Calculated properties

We ran LAK on r²SCAN geometries on an In atom (bonded to 5 O; 3.50 Å from the defect) at an O vacancy holding two H (charge 0; as two H on metals; the missing O was bonded to 4 In; nearest metals In at 2.1 Å, In at 2.3 Å, In at 2.4 Å, In at 2.8 Å and Zn at 3.7 Å) in amorphous In-Zn-O with In:Zn = 2:1 (remark: such values missed their lab check, which had only other elements; a learned potential made the glass) and found that its ¹¹⁵In NQCC (C_Q) is 141 MHz.
When an O atom (bonded to 2 In and 1 Ga; 2.30 Å from the defect) at interstitial H (charge +1; as a hydroxyl; nearest metals In at 2.4 Å, In at 2.4 Å, In at 3.0 Å, Ga at 3.1 Å and Ga at 3.1 Å) in amorphous In-Ga-O with In:Ga = 2:1 is calculated with LAK on r²SCAN geometries (remark: such values missed their lab check; a learned potential made the glass), the ¹⁷O quadrupole coupling constant (C_Q) is 5.43 MHz.
When the reaction N2O* → NO* + N* on Mo(110) precovered with 10.7 CO per nm² (1.12 nm² cell) is calculated with harmonic transition-state theory on rev-vdW-DF2 (remark: this method missed its lab check on clean surfaces' barriers; the barrier may be too high, as the path starts above the reactants' lowest state), the log10(k_rev/s⁻¹) at 300 °C, per site at unit coverages is -4.5.
When an N atom (bonded to 6 Ti at 2.07 to 2.12 Å; 3.0 Å from the defect's centre; 2.1 Å into the electrode from the electrode's outer plane against the amorphous HfO2) at an N vacancy (4.2 Å into the electrode from the electrode's outer plane against the amorphous HfO2) in a stack of amorphous HfO2 and amorphous SiO2 between TiN(001) electrodes with 1.7 more O per nm² is calculated with PBEsol ΔSCF on r²SCAN geometries (remark: atoms' shifts narrowly missed their lab check; one small model of the interface; the stack has a lower, rebuilt form), the N 1s binding energy shift with respect to the same atom without the defect is 0.10 eV, the initial-state N 1s binding energy shift relative to the same atom in the defect-free structure is 0.08 eV and the final-state (screening) contribution to the N 1s binding energy shift relative to the same atom in the defect-free structure is 0.02 eV.
When a Co(Hf) center in zircon-type hafnium orthosilicate (in its lowest form at each charge) is calculated with DD-r²SCAN (remark: the supercell may bias an open shell's anisotropy; not checked against measurements), the P_min (q = -2, E_F at VBM), lowest principal value of the elastic dipole tensor P_ij (P > 0 for expansion) is 2.2 eV, the P_2 (principal elastic dipole components ordered P_1 ≤ P_2 ≤ P_3, positive = expansive), q = -2, E_F = E_VBM is 3.4 eV and the largest principal value of the elastic dipole tensor in charge state -2 with the Fermi level at the VBM (positive for lattice expansion) is 10.1 eV.
When C on Si's site next to N on C's site in 4H-SiC (P63mc) (in its lowest form at each charge) is calculated with r²SCAN (remark: not checked against measurements), the ΔV_rel (q = +1, E_F = E_V) is -8.5 Å3, the relaxation volume in charge state +1 with the Fermi level at the conduction band minimum is -8.1 Å3, the biaxial strain coefficient of the formation energy ((001) plane, tensile strain positive) in charge state +1, Fermi energy at the valence-band maximum is 116 meV/%, the rate of change of the formation energy with uniaxial-stress tensile strain along [100], q = +1, Fermi energy at the valence band edge, lowest value over orientations is -4 meV/% and the strain coefficient of the formation energy (tension positive) for uniaxial loading along [100] with free lateral relaxation, most positive over orientations, charge +1, Fermi level at E_V is 147 meV/%.
We ran r²SCAN on interstitial boron atom at a pure-edge Lomer dislocation in carbon (Fd3̄m) (Burgers vector 1/2⟨110⟩, line along ⟨110⟩, glide plane (001), core structure: 5/7 ring, one defect per 10.1 Å of line) (remark: this method missed its lab check in Si; the crystal between the cell's cores is strongly sheared) and found that its E_b to the dislocation (E_b > 0 attractive), E_F − E_VBM = 0.05 eV is 6.29 eV and its E_b to the dislocation (E_b > 0 attractive), E_F − E_VBM = 3.5 eV is 7.91 eV.
We ran DD-PBE0 on HSE06 geometries on a Hf(La)-Hf(La) pair in hexagonal lanthana (charge +1, spin 1/2, about C1 symmetry, nucleus: O with 1 Hf at 2.05 Å and 3 La at 2.39 to 2.46 Å, 2.05 Å from the atom with the most spin, mean of 2 alike) (remark: this charge is never the stable one; the sign means little, as η is near 1) and found that its ¹⁷O NQCC is 0.60 MHz.
When a shorted metal-ferroelectric-metal structure of Pca2_1 HfO₂(001) with Ti-terminated TiN(111) as top and bottom electrodes (8 cation planes thick, rock-salt TiN strained to fit the film, abrupt single-domain model, polarization counted from cubic fluorite, with 1 O added for each outermost cation at its top interface, at the bottom electrode) is calculated with PBEsol with a finer k-mesh on r²SCAN+rVV10 geometries (remark: the same calculation in r2SCAN+rVV10 missed its lab check; includes any change in the interface's bonding), the change in electron Schottky barrier height on polarization reversal (P away from minus toward the electrode) is -0.18 eV.
When the removal of one surface atom as SiI(g) on clean (2×2) adatom-reconstructed Si(111) surface, with rest atoms, after uptake of 5.2 I atoms/nm² (1.53 nm² cell) is calculated with HSE06//r²SCAN+rVV10 (remark: not checked against measurements; a rebuilt layer, which a real surface needn't reach; an upper bound), the removal energy at the easiest site found, with any ligands taken from the surface is 3.53 eV.
We ran r²SCAN on the rearranged configuration of C initially on the W site in Al₅W (P6₃22) (remark: not checked against measurements; a host atom left its site as it relaxed) and found that its formation energy above that of the most favorable C site, at the Al-rich extreme where the formation energy of a native defect falls to zero is 0.01 eV, its formation energy above that of the most favorable C site, at the W-rich extreme where the formation energy of a native defect falls to zero is 2.67 eV and its relative formation energy of C (most stable site = 0) at chemical potentials midway between the two limits is 1.34 eV.
We ran r²SCAN on substitutional C on Si sites at the MoSi₂(110)/TaN(0001) interface (tetragonal MoSi₂, Ta-terminated WC-type TaN) (substituting on the most compressed Si site, one solute atom per 0.71 nm², matched at 4:9 surface cells, rotated by 0.1°, TaN strained by 2.8% and 2.5%) (remark: not checked against measurements; an idealized interface, with no sites tried inside the TaN) and found that its segregation energy relative to a substitutional site in bulk MoSi₂ (negative = favorable segregation) is -0.40 eV.
When Sb on W's site in amorphous W2N (mean over sites) is calculated with r²SCAN (remark: not checked against measurements; a learned potential made the glass; only 2 sites gave a value; sites were chosen for an easy hop of the host's atom), the defect-pair binding energy with a neighbouring V_W (positive: attractive, negative: repulsive) is 0.52 eV.
We ran RPBE//rev-vdW-DF2 on AlH₂(CH₂CHCH₂)(ads) → AlH₂(ads) + CH₂CHCH₂(ads) on NiAl(100) with Al termination (remark: the saddle has no imaginary mode on a rigid slab; the barrier may be too low, as DFT didn't follow the whole path) and found that its E_a from the adsorbed reactant is 0.26 eV and its transition-state energy referenced to the vapour-phase reactant is -2.05 eV.
We ran HSE06+D3(BJ) on Hf_Mo near the amorphous HfO₂/MoS₂ monolayer heterointerface (3.0 Å into the monolayer MoS2 from interface 2, at a site bonded to 6 S) (remark: one site in one model) and found that its net magnetic moment (spin only) in charge state -1 is 1 μB, its shortest bond length of the Hf atom, to S, charge state -1 is 2.478 Å, its IAO charge of the Hf atom, charge state -1 is 0.37 e and its peak single-atom spin from Hirshfeld population analysis, on Mo, in the -1 charge state is 0.20 μB.
We ran LAK on r²SCAN geometries on a Ga atom (neighbours O at 1.83, 1.84, 1.88 and 1.89 Å; nearest metal Zn at 2.89 Å; 4.05 Å from the defect) at an O vacancy holding one H (charge 0; as H on metal; the missing O was bonded to 1 In and 2 Ga; nearest metals Ga at 1.7 Å, In at 2.2 Å, Ga at 2.8 Å, Ga at 2.8 Å and Ga at 3.3 Å) in amorphous In-Ga-Zn oxide (In:Ga:Zn = 1:3:2) (remark: a learned potential made the glass; this form is never the stable one in HSE06) and found that its s-orbital spin population in the atom's PAW sphere is 0.003 electrons, its on-site p spin magnetisation within the PAW radius is 0.004 electrons and its d-orbital spin population in the atom's PAW sphere is 0.001 electrons.
When boron at the zinc position in cubic ordered ZnSe0.25S0.75 (P-43m) (chemically ordered alloy, elemental reservoirs (Δμ_i = 0 for all species)) is calculated with r²SCAN with HSE06 band edges (remark: not checked against measurements), the formation energy ΔE_f with the Fermi level at the center of the bandgap is 2.36 eV and the most stable charge state with the Fermi level at midgap is 1 e.
When Hf diffusing by the vacancy mechanism in Ti₂AlN (P6₃/mmc) (on Al's site, paired with a vacancy of Al) is calculated with r²SCAN (remark: this method missed its lab check; an upper bound; diffusion in real samples may be far faster), the E_a for diffusion, equilibrium c_v, vs. bulk Al is 4.13 eV.
We ran rev-vdW-DF2 on the band of the Si-N stretch of NH2 bonded to Si (mixed with the motion of the slab's own bonds; the lower in wavenumber of 2 such; one mode per cell) at the reacting site after the step N-H* + Hf(NMe2)4 → N-Hf(NMe2)3* + HNMe2 on β-Si3N4(0001) with 6.0 NH2 and 6.0 NH per nm² (1.5 nm² cell) (remark: not checked against measurements; the product may have lower forms; less sure, as it couples to atoms that were held) and found that its infrared intensity I_⊥ (per cell, field perpendicular to the surface plane) is 16 km/mol.
When an In atom (bonded to 6 O at 2.07 to 2.40 Å) in amorphous In-Ga-Zn-O (In:Ga:Zn = 2:3:1) (defect-free, quenched sample 3) is calculated with r²SCAN with semicore states (remark: such values missed their lab check, which had only other elements; a learned potential made the glass), the ¹¹⁵In NQCC (C_Q) is -265 MHz.
We ran HSE on Na on Zn's site next to Na on Zn's site in zinc-blende ZnS (F-43m) (in its lowest form at each charge) (remark: the pair may not be bound; not checked against measurements) and found that its Fermi level above E_V at which the stable charge state changes between 0 and -2, for a hydrostatic volume change of -1.5% is 1.050 eV, its Fermi level above E_V at which the stable charge state changes between 0 and -2, for a hydrostatic volume change of +1.5% is 1.038 eV, its charge transition level ε(0/-2) relative to the VBM at -2% biaxial strain in the (001) plane, most favorable defect orientation is 1.072 eV, its charge transition level ε(0/-2) relative to the VBM at +2% biaxial strain in the (001) plane, most favorable defect orientation is 0.979 eV, its (0/-2) charge transition level above the VBM at -1% strain under uniaxial stress along [110], most favorable defect orientation is 1.040 eV and its (0/-2) charge transition level above the VBM at +1% strain under uniaxial stress along [110], most favorable defect orientation is 1.027 eV.
We ran harmonic transition-state theory on optB88-vdW//rev-vdW-DF2 on HCOOH* → COOH* + H* on acac-precovered Ir(111) (3.1 acac/nm²) (1.61 nm² cell, acac: acetylacetonate) (remark: the same calculation in rev-vdW-DF2 missed its lab check on clean surfaces' barriers; the layer rearranges into a lower form than its reference; the layer has a lower arrangement that the search missed; counts from the reactant's rearranged layer; the top may be too high, as its layer is in a higher form than the reactant's; the search may have missed a lower arrangement of the layer) and found that its log10(k_1/s⁻¹), forward step, T = 200 °C is 2.9, its log10(k_1/s⁻¹), forward step, T = 300 °C is 4.3 and its log10(k_1/s⁻¹), forward step, T = 400 °C is 5.3.
When a Fᵢ-Li(Ga) pair in gallium(III) nitride (net spin 0 μB at charge +1 and 1 μB at charge 0) is calculated with HSE (remark: the same atoms are lower as another defect; the spin is unsure; may be a broken-symmetry spin state), the (0/+) donor level above the valence band is 0.39 eV and the (0/+) donor level below the conduction band is 2.82 eV.
When the reaction O-H* + TiCp(NMe2)3 → O-Ti(C5H5)(NMe2)2* + HNMe2 (first ligand exchange) on (101) face of α-cristobalite (SiO₂) bearing 4.9 single silanols (≡Si–OH) per square nanometre (1.63 nm² cell) is calculated with r²SCAN+rVV10 (remark: the saddle covers only a later part of the step), the Δμ_z per cell at the TS relative to the surface before reaction (z along the outward normal) is 0.86 e Å, the net charge on the reacting O atom from Hirshfeld population analysis of the transition state is -0.40 e, the net charge on the reacting H atom from Hirshfeld population analysis of the transition state is 0.07 e, the net charge on the reacting Ti atom from Hirshfeld population analysis of the transition state is 0.85 e and the net charge on the reacting N atom from Hirshfeld population analysis of the transition state is -0.15 e.
We ran PBE0-D3(BJ)/SMD//B3LYP-D4 on the aqueous cleavage of the B-O bond of B(OH)F-OSi(OH)3 (a cluster model of borosilicate glass) by F⁻ with NH4⁺ (3 further explicit waters, etchant at 1 mol/L, its parts already together, associative path) (remark: this method missed its lab check; no saddle was found, so a constrained structure stands in for it) and found that its G_rel of the 3rd TS (B-O bond-breaking step, T = 25 °C, zero at isolated reactants) is 48.7 kJ mol⁻¹.
We ran rev-vdW-DF2 on Hf(cyclo[CCHCHCHCH])(N(CH3)2)3 adsorbed on Si-terminated HfSi(210) (axes b < c < a) (remark: this method missed its lab check; an adsorbate's ring lies on the surface, and has nearly left its metal) and found that its E_f (vs. Hf(s), CH₄(g), NH₃(g), H₂(g)) is 6.47 eV.
We ran RPBE//r²SCAN+rVV10 on the removal of one surface atom as H2O(g) on rearranged bare monoclinic ZrO₂(001) after adsorption of 5.6 HCl/nm² (1.07 nm² cell) (remark: not checked against measurements; a rebuilt layer, which a real surface needn't reach; an upper bound) and found that its removal energy at the easiest site found, with any ligands taken from the surface is 0.75 eV.
When the reaction Mn(THF)* + THF(g) → Mn(THF)2* at a top Mn atom (originally bonded to 5 Cl) on MnCl₂(101̄4) (1.58 nm² cell) is calculated with RPBE//r²SCAN+rVV10 (remark: not checked against measurements; a state may be metastable), the reaction energy of the ligand's uptake is 0.55 eV.
When an O atom (bonded to 2 Ga and 2 Zn; 3.17 Å from the defect) at an O vacancy holding two H (charge 0; as two H on metals; the missing O was bonded to 2 Ga and 1 Zn; nearest metals Zn at 1.7 Å, Ga at 2.3 Å, Ga at 2.3 Å, Zn at 3.4 Å and Ga at 3.4 Å) in amorphous Ga-Zn-O with Ga:Zn = 1:2 is calculated with r²SCAN (remark: not checked against measurements; a learned potential made the glass; with the core hole its sign may differ), the initial-state O 1s core-level shift (CLS) from the mean O binding energy in the defect-free film is -0.10 eV and the ΔE_B(O 1s, initial state) with respect to the same site in the defect-free cell is 0.06 eV.
We ran RPBE on r²SCAN geometries on Cr diffusing by the vacancy mechanism in tungsten semicarbide (P3̄1m) (on W's site, paired with a vacancy of W) (remark: not checked against measurements) and found that its binding energy of the solute–vacancy pair (positive values mean binding) is 0.12 eV.
When a Mg(Hf)-C(O) pair in hafnia (Pca2₁) (charge +1, spin 1/2, on the O site with 3 Hf at a mean 2.10 Å, about C1 symmetry, nucleus: Mg with 6 O at 1.96 to 2.34 Å and 1 C at 2.22 Å, part of the defect, 2.22 Å from the atom with the most spin) is calculated with PBEsol on HSE06 geometries (remark: the electron may be partly the host's own; the sign means little, as η is near 1), the C_Q(²⁵Mg) is -8.05 MHz.
We ran HSE on a Ruᵢ center in alpha-aluminum oxide (R3̄c) (charge -1, spin 1/2, about C1 symmetry, nucleus: Al with 4 O at 1.78 to 2.00 Å and 1 Ru at 2.28 Å, 2.28 Å from the atom with the most spin) (remark: this charge is never the stable one) and found that its quadrupole coupling constant C_Q(²⁷Al) is -10.4 MHz, its EFG asymmetry (V_xx − V_yy)/V_zz is 0.47, its spin density integrated over the atom's Voronoi cell is -0.009 electrons, its s-orbital spin population in the atom's PAW sphere is -0.002 electrons, its spin-up minus spin-down p occupation in the atom's PAW sphere is -0.004 electrons and its d-orbital spin population in the atom's PAW sphere is -0.001 electrons.